PBE predicts that RbNdCoSe3 [Cmcm] has an enthalpy of formation of -1.4 eV per atom. PBE gives Heusler TiRu2Al [Fm-3m] an enthalpy of formation of -0.7 eV per atom. LDA predicts that GeSb2Se4 [R3m] (remark: doubtful: it includes the strain energy of another functional's geometry) has an enthalpy of formation of -0.3 eV per atom. r²SCAN predicts that Bi2FeAlO6 [R3] (remark: not the ground state) has an enthalpy of formation of -1.9 eV per atom.